Calculated properties

According to r2SCAN meta-GGA, a (100) slab of tetragonal SnO2 (space group I4/m) (16.2 Å thick) (remark: doubtful: it includes the strain energy of another functional's geometry) has an E_surf of 1.02 J/m². According to DFT (PBE), the (110) surface of MgV2O6 (space group C2/m) (13.0 Å film) (remark: doubtful: it includes the strain energy of another functional's geometry) has an E_surf of 0.48 J/m². According to DFT (PBEsol), a (100) slab of tetragonal Pb2SSe (space group P4/nmm) (8.5 Å thick) has an E_surf of 0.33 J/m². According to r2SCAN meta-GGA, the (110) surface of V2CN (space group P4/mmm) (10.3 Å film) (remark: doubtful: it includes the strain energy of another functional's geometry) has an E_surf of 1.24 J/m². According to r2SCAN+rVV10, a (010) slab of orthorhombic Mo2W (space group Cmmm) (13.2 Å thick) (remark: doubtful: it includes the strain energy of another functional's geometry) has an E_surf of 3.61 J/m². According to MACE-MPA-0 (machine-learned potential), the (110) surface of fluorite-type PtAl2 (space group Fm-3m) (12.5 Å film) has an E_surf of 1.15 J/m². At the DFT (PBEsol) level, the (11-20) surface of PbS (space group P63mc) (4.1 Å film) shows an E_surf of 0.27 J/m². According to WC, a (100) slab of tetragonal Hg2Cd3SeTe4 (space group I-4m2) (7.0 Å thick) (remark: doubtful: it includes the strain energy of another functional's geometry) has an E_surf of 0.32 J/m².